Calculated properties

crystal & symmetry & theory & remark & formation energy [eV/atom] \\
\hline
rhombohedral Ti₂Co₃Cu₂ & R3m & N12 & doubtful: it includes the strain energy of another functional's geometry & 0.13 \\